Computed values

Crystal & Space group & System & Theory & Result \\
\hline
TaTiRu2 & Pmma & - & DFT (r2SCAN) & first-shell Ta bond distance (max.) 3.207 Å \\
TaNbRu2Cu4 & Pmm2 & -1% uniaxial strain along [001] & DFT (r2SCAN) & first-shell Ta bond distance (max.) 2.712 Å; mean lateral strain ε$_{lat}$ 0.387 % \\
Ta$_5$Al & Cmmm & +0.75% axial strain in the [010] direction & DFT (r2SCAN) & first-shell Ta bond distance (max.) 3.430 Å; mean lateral strain ε$_{lat}$ -0.262 % \\
TiTa$_3$B$_4$ & Pmm2 & +2.4% axial strain in the [001] direction & DFT (r2SCAN) & first-shell Ta bond distance (max.) 2.680 Å; mean lateral strain ε$_{lat}$ -0.478 % \\
TaV$_2$Si$_6$ & C222 & biaxial ε$_∥$ = +3%, (001) plane & DFT (r2SCAN) & first-shell Ta bond distance (max.) 2.791 Å; strain perpendicular to the (001) plane -0.949 % \\
Ta$_3$Pd & Cmmm & - & DFT (r2SCAN) & first-shell Ta bond distance (max.) 3.474 Å \\
Ta$_2$Al$_3$ & Cmcm & under 5 GPa pressure & DFT (r2SCAN) & first-shell Ta bond distance (max.) 3.040 Å; change in cell volume -2.946 % \\
LuTaSe4 & P2/c & at 1 GPa & hybrid DFT (HSE06) & first-shell Ta bond distance (max.) 2.649 Å; change in cell volume -1.411 % \\
TiTaRe3 & Fmm2 & -3.6% biaxial strain in the (001) plane & DFT (r2SCAN) & first-shell Ta bond distance (max.) 2.772 Å; strain perpendicular to the (001) plane 3.309 % \\
ordered Ta$_3$Te$_{1.5}$S$_{0.5}$ & Amm2 & under 4 GPa pressure & r2SCAN+D3(BJ) & first-shell Ta bond distance (max.) 3.391 Å; change in cell volume -5.583 % \\
Ta5Ru & C2/m & -1% biaxial strain in the (001) plane & DFT (r2SCAN) & first-shell Ta bond distance (max.) 3.345 Å; strain perpendicular to the (001) plane 0.983 % \\
LuTaO$_4$ & Cmc2$_1$ & +2% axial strain in the [001] direction & DFT (r2SCAN) & first-shell Ta bond distance (max.) 2.159 Å; mean lateral strain ε$_{lat}$ -0.434 % \\
NiTa$_2$Cl$_{12}$ & P$\bar{1}$ & -2.4% axial strain in the [100] direction & r2SCAN+rVV10 & first-shell Ta bond distance (max.) 2.464 Å; mean lateral strain ε$_{lat}$ 0.560 % \\
TaPt2Pd & Pmmn & +0.8% biaxial strain in the (001) plane & DFT (r2SCAN) & first-shell Ta bond distance (max.) 2.831 Å; strain perpendicular to the (001) plane -0.679 % \\
TaPCl & Cm & biaxial ε$_∥$ = -1%, (001) plane & r2SCAN+D3(BJ) & first-shell Ta bond distance (max.) 2.649 Å; strain perpendicular to the (001) plane 1.110 % \\
wolframite-type ScTaO4 & P2/c & +2.4% uniaxial strain along [010] & hybrid DFT (HSE06) & first-shell Ta bond distance (max.) 2.140 Å \\
Cr$_2$TaMoC$_4$ & Pmm2 & - & DFT (r2SCAN) & first-shell Ta bond distance (max.) 2.239 Å \\
TaNb4Ru5 & P2/m & +1.6% uniaxial strain along [001] & DFT (r2SCAN) & first-shell Ta bond distance (max.) 2.653 Å; mean lateral strain ε$_{lat}$ -0.540 % \\
Ta$_5$Ag$_3$ & C2/m & biaxial ε$_∥$ = +1.6%, (010) plane & DFT (r2SCAN) & first-shell Ta bond distance (max.) 3.451 Å; strain perpendicular to the (010) plane -1.469 % \\
Ta$_3$V$_3$N$_{10}$ & Amm2 & biaxial ε$_∥$ = -0.5%, (001) plane & DFT (r2SCAN) & first-shell Ta bond distance (max.) 2.178 Å; strain perpendicular to the (001) plane 0.411 % \\
TaWMoS$_6$ & Cm & biaxial ε$_∥$ = -2%, (001) plane & r2SCAN+D3(BJ) & first-shell Ta bond distance (max.) 2.458 Å; strain perpendicular to the (001) plane 0.575 % \\
HfTa$_2$Pt$_2$S$_{10}$ & C2/m & under 1.5 GPa pressure & r2SCAN+D3(BJ) & first-shell Ta bond distance (max.) 2.520 Å; change in cell volume -3.655 % \\
Ta$_9$Cu & Cmmm & under 1.5 GPa pressure & DFT (r2SCAN) & first-shell Ta bond distance (max.) 3.344 Å; change in cell volume -0.750 % \\
TaTiSi$_4$ & P2/c & biaxial ε$_∥$ = +0.75%, (100) plane & DFT (r2SCAN) & first-shell Ta bond distance (max.) 3.265 Å; strain perpendicular to the (100) plane -0.334 % \\
monoclinic Ba$_2$BiTaO$_6$ & - & -3% axial strain in the [010] direction & hybrid DFT (HSE06) & first-shell Ta bond distance (max.) 2.002 Å; mean lateral strain ε$_{lat}$ 0.880 % \\
Ta$_2$O$_5$ & Pmmn & +1% axial strain in the [100] direction & DFT (PBEsol) & first-shell Ta bond distance (max.) 2.185 Å; mean lateral strain ε$_{lat}$ -0.285 % \\
Ta4Te7S & Pm & +4.5% biaxial strain in the (001) plane & r2SCAN+D3(BJ) & first-shell Ta bond distance (max.) 2.865 Å; strain perpendicular to the (001) plane -2.671 % \\
SrTa2O6 & C2/m & +1% biaxial strain in the (100) plane & hybrid DFT (HSE06) & first-shell Ta bond distance (max.) 2.209 Å; strain perpendicular to the (100) plane -0.659 % \\
double perovskite LiLa$_2$TaO$_6$ & - & under 12 GPa pressure & hybrid DFT (HSE06) & first-shell Ta bond distance (max.) 1.961 Å; change in cell volume -9.284 % \\
TaCu6Al5 & Cmmm & +1.6% biaxial strain in the (001) plane & DFT (r2SCAN) & first-shell Ta bond distance (max.) 3.064 Å; strain perpendicular to the (001) plane -2.668 % \\
CrB-type TaB & - & - & DFT (r2SCAN) & first-shell Ta bond distance (max.) 2.562 Å \\
TaNbO$_5$ & Pm & biaxial ε$_∥$ = +1.6%, (001) plane & DFT (r2SCAN) & first-shell Ta bond distance (max.) 2.151 Å; strain perpendicular to the (001) plane -1.004 % \\